Calculated properties

DFT (PBEsol) run on La3Cu2Zn (space group P4/mmm) finished: minimum optical phonon frequency ω_min at the Γ point (imaginary modes negative) = 49.14 cm^-1
DFT-LDA run on W2Mo (space group Cmcm), (001) facet, 8.9 Å thin film (remark: doubtful) finished: DOS near EF (about ±0.2 eV) = 0.859 states/eV per atom
r2SCAN-L run on Mg5Zn3O8 (space group P2/m), Ag substitutional on Mg (site 3 of 3), site fraction 1/10 finished: net spin magnetic moment per cell = 1 Bohr magnetons, maximum site-projected spin moment = 0.385 Bohr magnetons
r2SCAN meta-GGA run on Cd2Hg4ZnTe7 (space group Cm), Bi substituting for Te (site 4 of 7), 1 in 21 finished: unit-cell parameter a = 7.963 angstrom, lattice parameter b = 4.600 angstrom, average distance from the impurity site to the 4 nearest atoms = 2.779 angstrom, per-atom volume change ΔV/V0 = 0.228 %